Calculated properties

The (110) surface of fluorite-type Al2Cu in Fm-3m (8.2 Å film) was studied in r²SCAN, where its density of states within about 0.2 eV of the Fermi level equals 0.452 states/eV per atom.

orthorhombic AlTa(010) in Cmmm (10.5 Å film) was studied in r²SCAN, where its density of states within about 0.2 eV of the Fermi level equals 0.555 states/eV per atom.

Within PBE, 1T-platinum ditelluride(112̄0) (8.1 Å film) is found to have a density of states within about 0.2 eV of the Fermi level of 0.678 states/eV per atom.

A (010) film of PtGe (about 7 Å thick, with Pd for the outermost Pt) was studied in WC, where its density of states within about 0.2 eV of the Fermi level equals 0.402 states/eV per atom.

Within PBEsol, orthorhombic Ga₂ZrSc in Pmmm is found to have a density of states within about 0.2 eV of the Fermi level of 0.796 states/eV per atom and a mean Fermi velocity of 3.426 10⁵ m/s.

Within WC, the (110) surface of HfReS2Te2 in Imm2 (15.8 Å film) is found to have a density of states within about 0.2 eV of the Fermi level of 0.344 states/eV per atom.

A (001) slab of titanium disilicide (TiSi₂) (about 8 Å thick, with Nb for the outermost Ti) was studied in PBE, where its density of states within about 0.2 eV of the Fermi level equals 0.764 states/eV per atom.

Within r²SCAN+rVV10, a 2D form of rhombohedral NbSSe in R3m (1 layer) is found to have a density of states within about 0.2 eV of the Fermi level of 0.905 states/eV per atom.

Within PBEsol, tetragonal Mn₂CsP₂(101) in I4/mmm (7.3 Å film) is found to have a density of states within about 0.2 eV of the Fermi level of 0.436 states/eV per atom, a spin polarisation near the Fermi level of -54.88 % and a largest spin moment on one atom of 2.939 μB.

rhombohedral Ti₂CO(112̄0) in R3̄m (4.5 Å film) was studied in PBEsol, where its density of states within about 0.2 eV of the Fermi level equals 0.474 states/eV per atom.

monoclinic titanium monoxide(100) (12.3 Å film) was studied in r²SCAN, where its density of states within about 0.2 eV of the Fermi level equals 0.578 states/eV per atom.

Within r²SCAN+D3(BJ), trigonal VSc₂N₃(101̄0) in P3̄m1 (8.0 Å film) is found to have a density of states within about 0.2 eV of the Fermi level of 0.411 states/eV per atom.

tetragonal Ti₄ZrN₅(001) in I4/m (8.6 Å film) was studied in r²SCAN, where its density of states within about 0.2 eV of the Fermi level equals 0.448 states/eV per atom.

Within PW91, the (11-20) surface of TaCrC2 in P-6m2 (7.2 Å film) (remark: doubtful) is found to have a density of states within about 0.2 eV of the Fermi level of 0.974 states/eV per atom.

3R-niobium diselenide was studied in PBE, where its density of states within about 0.2 eV of the Fermi level equals 0.864 states/eV per atom and its mean Fermi velocity equals 2.632 10⁵ m/s.

Within revPBE, a (110) film of Rh (about 13 Å thick, with Ru for the outermost Rh) is found to have a density of states within about 0.2 eV of the Fermi level of 1.474 states/eV per atom.

Within RPBE, hexagonal CuCo(101̄0) in P6₃/mmc (6.4 Å film) is found to have a density of states within about 0.2 eV of the Fermi level of 0.883 states/eV per atom, a spin polarisation near the Fermi level of -66.47 % and a largest spin moment on one atom of 1.692 μB.

Within vdW-DF-cx, the (110) surface of Co2PdNi2 in I4mm (5.3 Å film) is found to have a density of states within about 0.2 eV of the Fermi level of 1.406 states/eV per atom, a spin polarisation near the Fermi level of -74.79 % and a largest spin moment on one atom of 1.895 μB.

A (001) slab of BiSn (about 10 Å thick, with Zn for the outermost Sn) was studied in PBEsol (remark: doubtful), where its density of states within about 0.2 eV of the Fermi level equals 0.565 states/eV per atom.

tetragonal Rh₂BaAsP in I4mm was studied in PBEsol, where its density of states within about 0.2 eV of the Fermi level equals 0.628 states/eV per atom.

rhombohedral ZrHfCN(112̄0) in R3m (4.9 Å film) was studied in PBEsol, where its density of states within about 0.2 eV of the Fermi level equals 0.393 states/eV per atom.

Within PBEsol, a (112̄0) slab of molybdenum diboride (MoB₂) (about 11 Å thick, with W for the outermost Mo) is found to have a density of states within about 0.2 eV of the Fermi level of 0.476 states/eV per atom.

orthorhombic PtZrSi₂(100) in Pmn2₁ (12.3 Å film) was studied in PBE, where its density of states within about 0.2 eV of the Fermi level equals 0.342 states/eV per atom.

Within r²SCAN+rVV10, WMoN2 in P3m1 is found to have a density of states within about 0.2 eV of the Fermi level of 0.618 states/eV per atom.